Crystal, Space group, Case, Method, Remark, Result
bilayer of GaSe-type In2SSe (S-In-In-Se from the bottom) sliding from AbbA BccB to AbbA CaaC stacking, -, "site letters run upward through the stack, cations lowercase and anions uppercase", LDA, not checked against measurements, peak interlayer shear stress (out of AbbA BccB stacking) 382 MPa
the aqueous cleavage of the Mo-O bond of MoO2(OH)-OMoO2OH (a cluster model of MoO3) by water, -, "no further explicit waters, etchant at 1 mol/L, hydrolysis", LC-ωPBE-D3(BJ)/SMD//B3LYP-D4, "this method missed its lab check; the metal has fewer neighbors than in many solids, so may react far more easily than its film; the metal may hold too few waters; ωB97M-V's barriers on metals are below measured ones; forms with a further bridge, which can be much lower, were left out", "effective activation Gibbs energy at 25 °C (maximum rise above the lowest preceding minimum, reactants included) 35.2 kJ/mol; log10 k (Eyring, per bond, k in s⁻¹, 25 °C, pure water) 6.6"
Mg-for-Ni substitution at the coincidence-site-lattice interface of NiAl(110) with O-terminated α-quartz SiO2(0001), -, "area per solute 1.74 nm², supercell with 15:8 surface cells, rotation angle 30°, in-plane strains in SiO2 of 2.9% and 0.8%", r²SCAN, "this method missed its lab check; an idealized interface, with no sites tried inside the SiO2; the partner has distorted; the conductor would break within itself first; the fracture surfaces are metastable; the bare oxygen-rich face may have a lower form", "Rice-Wang strengthening energy per solute atom (positive = strengthening, negative = embrittling), solute remaining on the NiAl surface 0.03 eV; change in work of separation per unit area, solute on the NiAl fracture surface 0.00 J/m2"
a free-standing (101) film of 6 cation layers cut from tetragonal (P42/nmc) HfO2, -, "indexed on a 3.6 × 3.6 × 5.2 Å cell, with 2 H2O taken up on each face, doped with 1 La for Hf and 1 interstitial H per 45 Å² cell, dopants in the outermost cation layer at the face with the lower vacuum level before doping", one-shot HSE06 on r²SCAN+rVV10 orbitals and geometries, not checked against measurements; includes the doped film's leaving its phase; sensitive to the arrangement of H; the k-mesh can miss a band edge, ionisation energy at the face with the higher vacuum level before doping 7.72 eV; vacuum level minus VBM at the face whose vacuum level was lower before doping 5.12 eV; EA of the face with the higher vacuum level before doping 3.54 eV; EA of the face with the lower vacuum level before doping 0.93 eV; calculated band gap E_g (counting any surface states) 4.19 eV
magnesium-doped GaAlAs2 (P-4m2) containing 6.8×10²⁰ cm⁻³ of substitutional Mg_Al (6.25% of that sublattice), -, "atomically ordered alloy, neutral dopants on a regular lattice, r2SCAN cell of the dopant-free crystal, SOC off", LAK on r²SCAN geometries, the same calculation in HSE06 missed its lab check, calculated doping-induced band gap change between the host-like band edges -0.034 eV
Mo, Im-3m, "ordered alloy with Sc on 1 of 16 Mo sites, neutral Mo15Sc cell of symmetry Pm-3m", r²SCAN, -, average lattice parameter a referred to the host unit cell 3.163 Å
wet-etch cleavage of the Si-C bond of SiF3-CF3 by HF in water (cluster stand-in for an as-deposited or plasma-exposed low-k film), -, "explicit solvation by 3 further H2O, 1 mol dm⁻³ etchant, by an associative mechanism", r²SCAN-D4/SMD//B3LYP-D4, this method missed its lab check, "effective activation Gibbs energy at 25 °C (maximum rise above the lowest preceding minimum, reactants included) 113.9 kJ/mol; log10 of the pseudo-first-order Eyring rate constant per bond in s⁻¹ at 25 °C and 1 mol/L etchant -7.2"
zinc-blende cadmium telluride, -, "H_i–H_i center, charge 0, atom: Te with 4 Cd at 2.83 to 2.86 Å, 3.3 Å from the defect", HSE06 ΔSCF on r²SCAN geometries, "such values missed their lab check, which had only other elements", Te 3d core-level shift relative to the perfect crystal -0.04 eV
C, Fd-3m, "vanadium (V, which isn't a vacancy) on C's site, net spin 1 μB at charge 0 and 2 μB at charge -1", r²SCAN, this method missed its lab check, (0/1-) thermodynamic transition level above the valence band edge 2.51 eV; (0/1-) thermodynamic transition level below the conduction band edge 1.85 eV
amorphous In-Ga-Zn-O (In:Ga:Zn = 1:1:4), -, "O atom (neighbours Ga at 1.84 Å (which has 4 O), Zn at 1.95 Å (4 O), Zn at 1.98 Å (5 O), Zn at 2.29 Å (4 O); 3.01 Å from the defect) at interstitial H (charge -1; as H on metal; nearest metals Zn at 1.6 Å, Zn at 1.7 Å, In at 2.9 Å, In at 2.9 Å and Zn at 3.0 Å)", LAK ΔSCF on r²SCAN geometries, "not checked against measurements; a learned potential made the glass; usually not the lowest form at this charge; without the cell's charged background, about 0.2 eV higher per unit of positive charge", ΔBE(O 1s) relative to the O mean in the defect-free film 0.28 eV
Be-Sn co-doped wurtzite GaN with 4.17% Be and 4.17% Sn on the cation sites, -, "unstressed, one Ga44Be2Sn2N48 SQS, +P to −P along the lowest unconstrained path located, 48 f.u. switched", r²SCAN, not checked against measurements, energy barrier for polarization reversal 109.5 meV per formula unit
amorphous In-Ga oxide (In:Ga = 1:1), -, "O atom (bonded to 2 In and 1 Ga; 3.33 Å from the defect) at an O vacancy holding one H (charge -1; as H on metal; the missing O was bonded to 1 In and 3 Ga; nearest metals In at 1.5 Å, Ga at 1.7 Å, Ga at 2.1 Å, Ga at 2.7 Å and Ga at 3.0 Å)", HSE06 on r²SCAN geometries, "such values missed their lab check; a learned potential made the glass; metals trap two of the electrons, and in HSE06 such forms are almost never as stable as charge +1; includes a lasting rearrangement of the glass", oxygen-17 quadrupolar coupling C_Q 4.46 MHz
orthorhombic rhodium silicide, "Pnma, No. 62", "Ta_Rh, element-rich limits at μ_i = μ_i(pure element) or where a vacancy formation energy reaches zero, other compounds neglected", RPBE on r²SCAN geometries, not checked against measurements; may not be converged with the cell's size, "Ta impurity formation energy in the Rh-rich limit, referenced to bulk Ta 1.86 eV; Ta impurity formation energy in the Si-rich limit, referenced to bulk Ta 0.28 eV"
diamond-cubic Ge, Fd-3m, "W on Ge's site, at the measured lattice, charge 0, spin 1, about Td symmetry, nucleus: Ge with 4 Ge at 2.45 Å, 4.03 Å from the atom with the most spin, mean of 12 alike", DD-PBE0 on HSE06 geometries, -, net spin within the atom's Voronoi cell 0.017 electrons
Co, P63/mmc, "cleavage through a sheet of Ca on Co sites in the (0001) plane, 4.78 Ca per nm² or 1 per 4 primitive cells of the plane, neutral cell, cut between atomic planes 1.98 Å apart, with Ca on the relaxed surface after cleaving", PBEsol, -, Bader charge on Ca 1.18 e; shortest calcium-cobalt distance 2.862 Å; z(Ca) − z(topmost host atom) 1.47 Å; Ca magnetic moment 0.08 μ_B
reaction Ru(C2H5)Cp(CO)2* → Ru(C2H5)Cp(CO)* + CO* on Ru(10-15) precovered with 8.9 NH per nm², -, surface cell area 1.69 nm², RPBE//rev-vdW-DF2, it binds differently on the clean surface, "ΔE_a,app (covered − clean), with gas-phase reference states 2.28 eV"